Computed values

HSE06 run on beta-Ga₂O₃ (#12), C in an interstitial position, net spin 0 μB at charge 0 and 1 μB at charge -1, in a metastable form at charge 0 (remark: a lower electronic state was found; one vibration describes it poorly; such values missed their lab check) finished: dimensionless Huang–Rhys coupling constant S for the defect relaxing in charge state 0 from its charge -1 geometry = 32, effective phonon energy ħΩ in charge state 0, along the 0/-1 configuration coordinate = 51 meV, effective phonon energy ħΩ in charge state -1, along the 0/-1 configuration coordinate = 60 meV
r2SCAN run on alpha-quartz SiO₂, vacancy-S pair (Vac_O–S_O), net spin 1 μB at charge -1 and 0 μB at charge -2, in a metastable form at charge -1 (remark: the same atoms are lower as another defect; it has rearranged away from the named sites; one vibration describes it poorly; such values missed their lab check) finished: dimensionless Huang–Rhys coupling constant S for the defect relaxing in charge state -1 from its charge -2 geometry = 110, effective phonon energy ħΩ in charge state -1, along the -1/-2 configuration coordinate = 23 meV, effective phonon energy ħΩ in charge state -2, along the -1/-2 configuration coordinate = 25 meV, emission FWHM at 0 K for hole capture in charge state -2 = 0.54 eV
r2SCAN run on monoclinic HfO₂ (#14), Os dopant on a Hf site, net spin 0 μB at charge -2 and 1 μB at charge -3 (remark: a lower electronic state was found; one charge is never the lowest (negative U); one vibration describes it poorly; such values missed their lab check) finished: dimensionless Huang–Rhys coupling constant S for the defect relaxing in charge state -2 from its charge -3 geometry = 88, effective phonon energy ħΩ in charge state -2, along the -2/-3 configuration coordinate = 21 meV, effective phonon energy ħΩ in charge state -3, along the -2/-3 configuration coordinate = 21 meV
r2SCAN run on β-Si₃N₄ (#176), H-B pair (Hᵢ–B_Si), net spin 0 μB at charge 0 and 1 μB at charge -1, in a metastable form at charge 0 (remark: a lower electronic state was found; one charge is never the lowest (negative U); one vibration describes it poorly; from an extrapolated curve; such values missed their lab check) finished: dimensionless Huang–Rhys coupling constant S for the defect relaxing in charge state -1 from its charge 0 geometry = 35
HSE06 run on InGaZnO₄ (indium gallium zinc oxide) (#10), P dopant on an O site, with its cations ordered, on the O site with 3 In + 1 Zn neighbours at a mean 2.12 Å, net spin 0 μB at charge +7 and 1 μB at charge +6, in a metastable form at charge +7 (remark: it has rearranged away from the named sites; one charge is never the lowest (negative U); an unsure charge correction; one vibration describes it poorly; from an extrapolated curve; such values missed their lab check) finished: dimensionless Huang–Rhys coupling constant S for the defect relaxing in charge state +6 from its charge +7 geometry = 96
HISS run on α-Al₂O₃ (#167), Rh in an interstitial position, net spin 1 μB at charge 0 and 0 μB at charge -1 (remark: one vibration describes it poorly; such values missed their lab check) finished: dimensionless Huang–Rhys coupling constant S for the defect relaxing in charge state 0 from its charge -1 geometry = 83, effective phonon energy ħΩ in charge state 0, along the 0/-1 configuration coordinate = 23 meV, dimensionless Huang–Rhys coupling constant S for the defect relaxing in charge state -1 from its charge 0 geometry = 58, effective phonon energy ħΩ in charge state -1, along the 0/-1 configuration coordinate = 29 meV, emission linewidth at 0 K for electron capture by the 0 charge state = 0.50 eV, emission FWHM at 0 K for hole capture in charge state -1 = 0.56 eV
HSE06 run on monoclinic ZrO2 (P21/c), Cr on Zr's site, net spin 3 μB at charge -1 and 4 μB at charge -2 (remark: one vibration describes it poorly; such values missed their lab check) finished: dimensionless Huang–Rhys coupling constant S for the defect relaxing in charge state -1 from its charge -2 geometry = 55, effective phonon energy ħΩ in charge state -1, along the -1/-2 configuration coordinate = 35 meV, dimensionless Huang–Rhys coupling constant S for the defect relaxing in charge state -2 from its charge -1 geometry = 47, effective phonon energy ħΩ in charge state -2, along the -1/-2 configuration coordinate = 22 meV